Calculated properties

orthorhombic IrCuAl$_2$ (Cmme, orthorhombic) (at the r2SCAN equilibrium geometry, lattice constants ordered a < c < b) was studied in PBEsol, where its resistivity–mean free path product for transport along a, constant-λ approximation equals 51.5 ×10⁻¹⁶ Ω m², its ρ₀λ product along b (constant mean free path approximation) equals 64.1 ×10⁻¹⁶ Ω m², its ρ₀λ product along c (constant mean free path approximation) equals 116 ×10⁻¹⁶ Ω m² and its resistivity scaling figure of merit ρλ (constant-λ approximation, from orientation-averaged σ) equals 68.8 ×10⁻¹⁶ Ω m².
Within r²SCAN + spin-orbit coupling, orthorhombic YPtSi (Pnma, orthorhombic) (r²SCAN geometry, b < a < c setting) is found to have a resistivity–mean free path product for transport along a, constant-λ approximation of 28.4 ×10⁻¹⁶ Ω m², a ρ₀λ product along b (constant mean free path approximation) of 10.7 ×10⁻¹⁶ Ω m², a ρ₀λ product along c (constant mean free path approximation) of 25.6 ×10⁻¹⁶ Ω m² and a resistivity scaling figure of merit ρλ (constant-λ approximation, from orientation-averaged σ) of 17.8 ×10⁻¹⁶ Ω m².
monoclinic Ir$_2$Al$_9$ (P2$_1$/c, monoclinic) (r2SCAN-optimized geometry with lattice parameters a < b < c) was studied in r²SCAN + spin-orbit coupling, where its resistivity scaling figure of merit ρλ (constant-λ approximation, from orientation-averaged σ) equals 30.8 ×10⁻¹⁶ Ω m².
Within PBEsol, A15 Mo$_3$Ge (Pm$\bar{3}$n, cubic) (remark: not checked against measurements) is found to have a resistivity–mean free path product, constant-λ approximation of 9.42 ×10⁻¹⁶ Ω m².
orthorhombic Rh$_2$B (Pnma, orthorhombic) (r²SCAN geometry, b < a < c setting) was studied in PBEsol, where its resistivity–mean free path product for transport along a, constant-λ approximation equals 11.6 ×10⁻¹⁶ Ω m², its ρ₀λ product along b (constant mean free path approximation) equals 11.4 ×10⁻¹⁶ Ω m², its ρ₀λ product along c (constant mean free path approximation) equals 15.3 ×10⁻¹⁶ Ω m² and its resistivity scaling figure of merit ρλ (constant-λ approximation, from orientation-averaged σ) equals 12.5 ×10⁻¹⁶ Ω m².
Within PBEsol, rhombohedral Mg$_2$Ni$_3$P (R$\bar{3}$m, rhombohedral) (r2SCAN-relaxed structure) is found to have a resistivity–mean free path product for transport along a, constant-λ approximation of 16.2 ×10⁻¹⁶ Ω m², a ρ₀λ product along c (constant mean free path approximation) of 5.96 ×10⁻¹⁶ Ω m² and a resistivity scaling figure of merit ρλ (constant-λ approximation, from orientation-averaged σ) of 10.3 ×10⁻¹⁶ Ω m².
Within r2SCAN, orthorhombic Nb$_7$B$_6$C$_3$ (Cmmm, orthorhombic) (at the r2SCAN equilibrium geometry, lattice constants ordered a < c < b) is found to have a resistivity–mean free path product for transport along a, constant-λ approximation of 19.3 ×10⁻¹⁶ Ω m², a ρ₀λ product along b (constant mean free path approximation) of 49.6 ×10⁻¹⁶ Ω m², a ρ₀λ product along c (constant mean free path approximation) of 20.3 ×10⁻¹⁶ Ω m² and a resistivity scaling figure of merit ρλ (constant-λ approximation, from orientation-averaged σ) of 24.8 ×10⁻¹⁶ Ω m².
tetragonal ZrIn$_3$ (I4/mmm, tetragonal) (r2SCAN-relaxed structure) was studied in r2SCAN, where its resistivity–mean free path product for transport along a, constant-λ approximation equals 18.4 ×10⁻¹⁶ Ω m², its ρ₀λ product along c (constant mean free path approximation) equals 40.5 ×10⁻¹⁶ Ω m² and its resistivity scaling figure of merit ρλ (constant-λ approximation, from orientation-averaged σ) equals 22.5 ×10⁻¹⁶ Ω m².
tetragonal SrRh$_2$Ge$_2$ (I4/mmm, tetragonal) (r2SCAN-relaxed structure) was studied in r2SCAN, where its resistivity–mean free path product for transport along a, constant-λ approximation equals 24.1 ×10⁻¹⁶ Ω m², its ρ₀λ product along c (constant mean free path approximation) equals 16.8 ×10⁻¹⁶ Ω m² and its resistivity scaling figure of merit ρλ (constant-λ approximation, from orientation-averaged σ) equals 21.1 ×10⁻¹⁶ Ω m².
LuNi2 Laves phase (Fd-3m) (r2SCAN structure) was studied in LAK, where its resistivity–mean free path product, constant-λ approximation equals 13.9 ×10⁻¹⁶ Ω m².
D022 TaNi$_3$ (I4/mmm, tetragonal) was studied in r2SCAN (remark: not checked against measurements), where its resistivity–mean free path product for transport along a, constant-λ approximation equals 12.8 ×10⁻¹⁶ Ω m², its ρ₀λ product along c (constant mean free path approximation) equals 14.8 ×10⁻¹⁶ Ω m² and its product of bulk resistivity and electron mean free path, averaged over current directions, with constant mean free path equals 13.4 ×10⁻¹⁶ Ω m².
Within PBEsol, hexagonal Os (P6$_3$/mmc, hexagonal) (remark: not checked against measurements) is found to have a resistivity–mean free path product for transport along a, constant-λ approximation of 6.40 ×10⁻¹⁶ Ω m², a ρ₀λ product along c (constant mean free path approximation) of 4.33 ×10⁻¹⁶ Ω m² and a product of bulk resistivity and electron mean free path, averaged over current directions, with constant mean free path of 5.52 ×10⁻¹⁶ Ω m².
Within r2SCAN, orthorhombic Ba$_3$Sn$_5$ (Cmcm, orthorhombic) (r²SCAN geometry, b < a < c setting) is found to have a resistivity–mean free path product for transport along a, constant-λ approximation of 49.9 ×10⁻¹⁶ Ω m², a ρ₀λ product along b (constant mean free path approximation) of 38.4 ×10⁻¹⁶ Ω m², a ρ₀λ product along c (constant mean free path approximation) of 35.6 ×10⁻¹⁶ Ω m² and a resistivity scaling figure of merit ρλ (constant-λ approximation, from orientation-averaged σ) of 40.4 ×10⁻¹⁶ Ω m².
Within PBEsol, orthorhombic La$_2$InSi$_2$ (Pbam, orthorhombic) (structure optimized with r2SCAN, axes chosen so that b > a > c) is found to have a resistivity–mean free path product for transport along a, constant-λ approximation of 63.9 ×10⁻¹⁶ Ω m², a ρ₀λ product along b (constant mean free path approximation) of 46.2 ×10⁻¹⁶ Ω m², a ρ₀λ product along c (constant mean free path approximation) of 18.9 ×10⁻¹⁶ Ω m² and a resistivity scaling figure of merit ρλ (constant-λ approximation, from orientation-averaged σ) of 33.2 ×10⁻¹⁶ Ω m².
orthorhombic V$_3$B$_4$ (Immm, orthorhombic) was studied in r2SCAN (remark: not checked against measurements), where its resistivity–mean free path product for transport along a, constant-λ approximation equals 8.04 ×10⁻¹⁶ Ω m², its ρ₀λ product along b (constant mean free path approximation) equals 10.0 ×10⁻¹⁶ Ω m², its ρ₀λ product along c (constant mean free path approximation) equals 10.4 ×10⁻¹⁶ Ω m² and its product of bulk resistivity and electron mean free path, averaged over current directions, with constant mean free path equals 9.37 ×10⁻¹⁶ Ω m².
Within HSE06, hexagonal KHgAs (P6$_3$/mmc, hexagonal) (r2SCAN-relaxed structure) (remark: without dispersion, so weakly bound layers or chains may lie too far apart; its Fermi surface is small, so slight doping could change this greatly; it has a gap, or nearly one, in some functional, so may be no metal) is found to have a resistivity–mean free path product for transport along a, constant-λ approximation of 373 ×10⁻¹⁶ Ω m², a ρ₀λ product along c (constant mean free path approximation) of 7110 ×10⁻¹⁶ Ω m² and a resistivity scaling figure of merit ρλ (constant-λ approximation, from orientation-averaged σ) of 545 ×10⁻¹⁶ Ω m².
hexagonal YPt$_2$In (P6$_3$/mmc, hexagonal) (r2SCAN-relaxed structure) was studied in r2SCAN, where its resistivity–mean free path product for transport along a, constant-λ approximation equals 12.1 ×10⁻¹⁶ Ω m², its ρ₀λ product along c (constant mean free path approximation) equals 17.0 ×10⁻¹⁶ Ω m² and its resistivity scaling figure of merit ρλ (constant-λ approximation, from orientation-averaged σ) equals 13.4 ×10⁻¹⁶ Ω m².
Within r²SCAN + spin-orbit coupling, LiRhIn2 (Fm-3m) (remark: not checked against measurements) is found to have a resistivity–mean free path product, constant-λ approximation of 9.59 ×10⁻¹⁶ Ω m².
Within r2SCAN, RhPb (P6/mmm) (remark: not checked against measurements; the phonons aren't converged; the lattice has imaginary phonons at 295 K in one or more functionals) is found to have a resistivity–mean free path product for transport along a, constant-λ approximation of 49.4 ×10⁻¹⁶ Ω m², a ρ₀λ product along c (constant mean free path approximation) of 6.57 ×10⁻¹⁶ Ω m² and a product of bulk resistivity and electron mean free path, averaged over current directions, with constant mean free path of 15.6 ×10⁻¹⁶ Ω m².
cubic ordered Mg$_{0.5}$Cd$_{0.5}$Ag (Fm$\bar{3}$m, cubic) was studied in TASK (remark: not checked against measurements), where its resistivity–mean free path product, constant-λ approximation equals 9.50 ×10⁻¹⁶ Ω m².
ThCr2Si2-type ScCo$_2$Si$_2$ was studied in RPBE (remark: not checked against measurements), where its resistivity–mean free path product for transport along a, constant-λ approximation equals 17.7 ×10⁻¹⁶ Ω m², its ρ₀λ product along c (constant mean free path approximation) equals 10.6 ×10⁻¹⁶ Ω m² and its product of bulk resistivity and electron mean free path, averaged over current directions, with constant mean free path equals 14.5 ×10⁻¹⁶ Ω m².
tetragonal Ta$_3$B$_2$ (P4/mbm, tetragonal) was studied in HSE06 (remark: not checked against measurements), where its resistivity–mean free path product for transport along a, constant-λ approximation equals 18.7 ×10⁻¹⁶ Ω m², its ρ₀λ product along c (constant mean free path approximation) equals 11.8 ×10⁻¹⁶ Ω m² and its product of bulk resistivity and electron mean free path, averaged over current directions, with constant mean free path equals 15.6 ×10⁻¹⁶ Ω m².
Within PBEsol, ZrW2 (Fd-3m) (r2SCAN structure) is found to have a resistivity–mean free path product, constant-λ approximation of 14.8 ×10⁻¹⁶ Ω m².
cubic Al (Fm$\bar{3}$m, cubic) was studied in r²SCAN + spin-orbit coupling (remark: not checked against measurements), where its resistivity–mean free path product, constant-λ approximation equals 5.32 ×10⁻¹⁶ Ω m².
cubic Laves phase Au$_2$Pb (r2SCAN-relaxed structure) was studied in PBEsol, where its resistivity–mean free path product, constant-λ approximation equals 41.4 ×10⁻¹⁶ Ω m².
CaMgPb (Pnma) (r2SCAN structure, axes b < a < c) was studied in PBEsol (remark: its Fermi surface is small, so slight doping could change this greatly), where its resistivity–mean free path product for transport along a, constant-λ approximation equals 214 ×10⁻¹⁶ Ω m², its ρ₀λ product along b (constant mean free path approximation) equals 152 ×10⁻¹⁶ Ω m², its ρ₀λ product along c (constant mean free path approximation) equals 124 ×10⁻¹⁶ Ω m² and its resistivity scaling figure of merit ρλ (constant-λ approximation, from orientation-averaged σ) equals 155 ×10⁻¹⁶ Ω m².
Within r2SCAN, L21 ScPd$_2$Ga (r2SCAN-relaxed structure) (remark: the lattice has imaginary phonons at 295 K in one or more functionals) is found to have a resistivity–mean free path product, constant-λ approximation of 9.53 ×10⁻¹⁶ Ω m².
Within r2SCAN, monoclinic BaCuN (C2/c, monoclinic) (r2SCAN-relaxed structure, b < c < a) (remark: its Fermi surface is small, so slight doping could change this greatly; it has a gap, or nearly one, in some functional, so may be no metal) is found to have a resistivity scaling figure of merit ρλ (constant-λ approximation, from orientation-averaged σ) of 1170 ×10⁻¹⁶ Ω m².
Within r2SCAN, orthorhombic NbCoSi (Pnma, orthorhombic) (r²SCAN geometry, b < a < c setting) is found to have a resistivity–mean free path product for transport along a, constant-λ approximation of 65.2 ×10⁻¹⁶ Ω m², a ρ₀λ product along b (constant mean free path approximation) of 35.5 ×10⁻¹⁶ Ω m², a ρ₀λ product along c (constant mean free path approximation) of 45.3 ×10⁻¹⁶ Ω m² and a resistivity scaling figure of merit ρλ (constant-λ approximation, from orientation-averaged σ) of 45.7 ×10⁻¹⁶ Ω m².
Within LAK, cubic Pt$_7$Cu (Fm$\bar{3}$m, cubic) (remark: not checked against measurements) is found to have a resistivity–mean free path product, constant-λ approximation of 5.12 ×10⁻¹⁶ Ω m².
cubic AgAuCd$_2$ (Fm$\bar{3}$m, cubic) (r2SCAN-relaxed structure) was studied in r²SCAN + spin-orbit coupling (remark: the lattice has imaginary phonons at 295 K in one or more functionals), where its resistivity–mean free path product, constant-λ approximation equals 9.76 ×10⁻¹⁶ Ω m².
cubic Laves phase Al2La (Fd-3m) (r2SCAN structure) was studied in PBEsol, where its resistivity–mean free path product, constant-λ approximation equals 15.8 ×10⁻¹⁶ Ω m².